{"formula": "GaAlN₂", "sg": "P3m1, #156", "case": "aluminum-site silicon (SiAl) (site 3 of 3), dopant: Si, 16.7%", "xc": "LDA", "remark": "doubtful", "net spin magnetic moment per cell [μ_B]": 0.147, "largest on-site spin moment [μ_B]": 0.137}
{"formula": "TaMo3N4", "case": "(10-10) film, about 7 Å thick, with C for the outermost N", "xc": "PBE", "work function Φ [eV]": 4.8}
{"formula": "Ta₂VN₃", "sg": "P6̄2m, #189", "xc": "PBEsol", "C33 [GPa]": 710.6, "C44 [GPa]": 195.6, "Poisson's ratio (Voigt–Reuss–Hill average)": 0.263, "speed of sound (longitudinal, polycrystalline) [km/s]": 7.025, "polycrystalline transverse sound velocity [km/s]": 3.986, "elastic Debye temperature θD [K]": 599.8}
{"formula": "TiSiC₂", "sg": "P3m1, #156", "case": "(112̄0) surface plane, film thickness 6.5 Å", "xc": "PBE", "calculated band gap Eg [eV]": 0.8}